DFT results

TASK predicts that Ge substituting for Hf near the a-HfO2/a-SiO2 interface (0.1 Å into the amorphous HfO2 from interface 2, at a site bonded to 7 O) (remark: one site in one model; a metastable level in HSE06; the glass itself may hold the carrier; includes a wider rearrangement of the stack; involves a charge at which the stack's own anions bond to each other; not converged with the cell's size; the same calculation in HSE06 missed its lab check) has a trap energy ET − EV for the +2/+1 transition, with respect to the a-HfO2 valence band of 0.77 eV.